- O10SrV4 in #2: HSE06, on the structure from r²SCAN+U, of the electrons alone, at long wavelengths birefringence Δn 0.371, optical index n 2.120
- MnPt12Sn3 in #123: r2SCAN ρ_calc 17.88 g/cc, energy relative to competing phases 5 meV per atom, cohesive energy per atom 5.49 eV per atom, D(EF) 0.50 per eV per atom
- Bi3Sb in #160: vdW-DF-cx average volume per atom 33.6 Å3/atom
- Cu4Se5S in Pmmn: r2SCAN electrical resistivity at 300 K 86.6 μΩ cm
- CaO6Sc4 in #63: r2SCAN enthalpy of formation -3.48 eV per atom
- Gd2ZrO5 in C2/c: HSE06, on the structure from r²SCAN, of the electrons alone, at long wavelengths HSE06-calculated refractive-index anisotropy Δn 0.064, HSE06 refractive index 2.017
- AsBiIn2 in #122: r²SCAN+rVV10 Λ50 at 300 K (phonon BTE, r2SCAN) 193.0 nm, four-phonon scattering rate of heat-carrying phonons normalized to their total rate at 300 K (Boltzmann equation, r2SCAN functional) 24.0 %
- O28U5Y9 in #2: HSE06 theoretical minimum direct energy gap 2.42 eV, ρ_calc 7.78 g/cc, energy relative to competing phases -1 meV per atom